DFT results

revTPSS gives trigonal Mg2O3Zn (P-3m1) (+2% biaxial strain parallel to (0001)) (remark: doubtful) a hole mass (harmonic mean over directions) of 1.080 m_e.
DFT-PBEsol gives orthorhombic HfO4Si (Imm2) (remark: doubtful) a hole mass (harmonic mean over directions) of 2.373 m_e.
PBEsol+D3 predicts that wurtzite AlN (uniaxially strained by +1.6% along [0001], zero transverse strain) has a hole mass (harmonic mean over directions) of 0.669 m_e, an energy relative to the unstrained cell of 3.055 meV/atom and a uniaxial stress, positive in tension of 5.840 GPa.
DFT-PBE gives monoclinic HfO4Sn (P2/c) a hole mass (harmonic mean over directions) of 2.078 m_e.
r2SCAN+D3(BJ) gives monoclinic NbO8SbSc2 (Cm) a hole mass (harmonic mean over directions) of 6.303 m_e.
mBJ predicts that tetragonal Ca2O6SnTi (P4/mmm) has a hole mass (harmonic mean over directions) of 1.367 m_e.
DFT (LDA) predicts that MgPbF4 (Pmn21) (remark: doubtful) has a hole mass (harmonic mean over directions) of 2.696 m_e.
rev-vdW-DF2 predicts that trigonal AlInSeTe (P3m1) (+0.8% biaxial strain parallel to (0001)) has a hole mass (harmonic mean over directions) of 0.727 m_e, an energy relative to the unstrained cell of 0.875 meV/atom and a mean in-plane stress, positive in tension of 0.589 GPa.